crystal  space group  case  functional  conduction band minimum below the vacuum level [eV]
tetragonal Cd$_2$SnSiP$_4$(001) surface  I-4, #82  a half-occupied layer of P termination above CdSi, from the bulk band edges  r2SCAN  4.25
La2NiO4  Cmce  (110) surface, ending in half a plane of Ni over La, from the bulk band edges  r2SCAN+U  0.72
tetragonal CaSiP$_2$(110) surface  I-42d, #122  P termination above CaSi, from the bulk band edges  HSE06  2.41
rhombohedral Sr$_2$Ca(PO$_4$)$_2$(01-15) surface  R-3m, #166  O termination above 2 O, from the bulk band edges  HSE06  0.31
monoclinic SnN$_2$Se$_2$(001) surface  C2/m, #12  Se termination above Sn, from the bulk band edges  HSE06  5.10
rhombohedral K$_4$Ru(NO$_2$)$_6$(0001) surface  R-3, #148  K termination above 3 O, from the bulk band edges  HSE06  1.09
La3Ta2N5Se2  I4/mmm  (110) surface, ending in half a plane of N over La3Ta2NSe2, from the bulk band edges  r2SCAN  4.44
alpha-RuP4  P21/c  (001) surface, ending in P over Ru, from the bulk band edges  r2SCAN  4.46